| Crystal | Symmetry | Case | Method | Result |
|---|---|---|---|---|
| Ga2NP | No. 115 | -3.6% uniaxial strain along [100], other dimensions held | PBE | lowest q = 0 optical phonon frequency ν_opt (minus sign if imaginary) 125.5 cm^-1 |
| TaSiAs | No. 129 | +1% biaxial strain in the (001) plane, other dimensions held | LDA | density of electronic states g(E) within roughly 0.2 eV on either side of the Fermi level 0.271 states/eV per atom |